Simulation summary

At the MS-PBEl level, the Mg2ZnSi(010) surface in #38 (7.8 Å thick layer) shows a work function of 3.99 eV.
At the r2SCAN meta-GGA level, a neutral Si antisite on the Al site in YAlSi in #109 (30-site supercell, all Δμ = 0 relative to the elemental phases) shows a formation energy of 0.52 eV.
At the HISS level, the Cd4SnSe5(001) surface in #139 (14.2 Å thick layer) shows a calculated band gap of 0.00 eV.
According to DFT (PBEsol), a (0001) film of Sc3Rh2 (about 11 Å thick, with Hf for the outermost Sc) has a work function of 2.99 eV.
According to rev-vdW-DF2, a sheet of HfTaS2Se2 in Cm (2 layers) (remark: doubtful) has a work function of 5.48 eV.
According to HSE06 hybrid DFT, a Pd dopant on an Ag site in PtAgCu2 in #123 (on 1 of 8 sublattice sites) has a substitution energy of -0.51 eV.
At the HSE06 hybrid DFT level, the ScIrGa2(001) surface in #11 (14.4 Å thick layer) shows a calculated band gap of 0.00 eV.
According to HSE06 hybrid DFT, a Bi dopant on a Co site in CoSn2 (cobalt distannide) in #140 (on 1 of 8 sublattice sites) has a density of states within about 0.4 eV of the Fermi level of 0.427 states/eV per atom.
At the r2SCAN meta-GGA level, the (100) surface of ScRuPtSn in I-4m2 (6.4 Å film) shows a density of states within about 0.2 eV of the Fermi level of 0.698 states/eV per atom.
According to BLYP, the LaZnAl(110) surface in #12 (7.9 Å thick layer) has a density of states within about 0.2 eV of the Fermi level of 0.847 states/eV per atom.
At the HSE06 hybrid DFT level, a (101) film of Mg3RhAg2 (about 9 Å thick (on the ordered crystal's own axes), with Cd for the outermost Ag) shows a calculated band gap of 0.00 eV.
At the HSE06+D3 level, a nanosheet of HfS2Cl2 in #12 (number of layers: 2) shows an electron affinity of 3.98 eV.
At the SevenNet-0 (machine-learned potential) level, Nb4Co3IrPb4 in #215 shows a volume of 19.3 Å³/atom.
At the rev-vdW-DF2 level, Nb2WMoSe8 in #187 shows a density of states within about 0.4 eV of the Fermi level of 0.420 states/eV per atom.
According to HSE06 hybrid DFT, the YCu2As2(11-20) surface in #164 (6.0 Å thick layer) (remark: doubtful: it includes the strain energy of another functional's geometry) has a surface energy of 0.99 J/m2.
According to HSE06 hybrid DFT, a slab model of the (110) surface of MgGeO3 (magnesium metagermanate) (ca. 8 Å thick) has a calculated band gap of 3.65 eV.
According to SevenNet-0 (machine-learned potential), the (110) surface of Sc8C2O in C2/m (16.8 Å film) has a surface energy of 1.33 J/m2.
According to HSE06 hybrid DFT, the Y6BS5(010) surface in #12 (11.6 Å thick layer) (remark: doubtful: it includes the strain energy of another functional's geometry) has a surface energy of 1.00 J/m2.
According to HSE06 hybrid DFT, Ta4Mo3 in P6/mmm has a volume of 17.3 Å³/atom.
At the HSE06 hybrid DFT level, a C dopant on a S site (3-fold site) in chalcostibite copper antimony disulfide in #62 (6.25% C doping) shows a calculated gap between filled and empty levels of 0.000 eV.
At the PET-OMAD-S (machine-learned potential) level, a La dopant on a Ta site in D022 tantalum trialuminide (on 1 of 9 sublattice sites) shows a substitution energy of 1.87 eV.
According to r2SCAN meta-GGA, the (11-20) surface of InAlNSb in P3m1 (3.9 Å film) has an electron affinity of 3.47 eV.
At the r2SCAN+D3(BJ) level, NbAu in #67 shows a volume of 17.3 Å³/atom.
According to HSE06 hybrid DFT, the MgMnBi2S4Cl2(010) surface in #12 (7.7 Å thick layer) (remark: not the ground state) has a net magnetic moment of 0.50 μB/atom.
According to HISS, the SrAgCu(100) surface in #119 (6.4 Å thick layer) has a density of states within about 0.2 eV of the Fermi level of 0.380 states/eV per atom.
At the PBEsol+SOC level, a neutral Ni vacancy (site 1 of 3) in VNi7 in P-6m2 (24-atom cell) shows a density of states within about 0.4 eV of the Fermi level of 1.458 states/eV per atom, a net spin moment of the cell of 2.092 μB, a largest spin moment on one atom of 0.276 μB and a largest orbital moment on one atom, in size of 0.033 μB.
According to DFT (PBEsol), a neutral Ni-site vacancy (site 2 of 4) in Ti2Ni9Zn in #123 (48-site supercell, all Δμ = 0 relative to the elemental phases) has a formation energy of 2.09 eV.
According to DFT (PBEsol), a neutral Zr vacancy (12-fold site) in Zr6FeZn in C2/m (32-atom cell, from the pure elements) has a formation energy of 2.53 eV.
According to BEEF-vdW, a Zr dopant on a Zn site in chalcopyrite zinc tin phosphide in #122 (on 1 of 10 sublattice sites) (remark: doubtful: it includes the strain energy of another functional's geometry) has a substitution energy of 0.73 eV.
According to r2SCAN+SOC, a neutral In-site vacancy (6-fold site) in a sheet of In3Se4 (28-atom host supercell) (remark: doubtful) has a work function of 5.72 eV.
At the DFT (PBEsol) level, Ba2SrCaTe4 in #10 (remark: doubtful) shows a mean electron effective mass of 0.34 m_e.
According to HSE03, the ScTi4In5(110) surface in #123 (8.5 Å thick layer) (remark: doubtful) has a spin polarisation near the Fermi level of 0.47 % and a largest spin moment on one atom of 1.183 μB.